Calculations on triclinic C$_6$Al$_2$Cl$_{10}$N$_2$S$_4$ (space group P-1) (at 1.5 GPa) with HSE06+D3 yield a calculated bandgap of 1.52 eV.
Calculations on monoclinic Al$_4$Te$_3$Se$_3$ (space group Cm) with MACE-MPA-0 (machine-learned potential) yield a lowest zone-centre optic mode frequency (negative when imaginary) of 41.33 1/cm.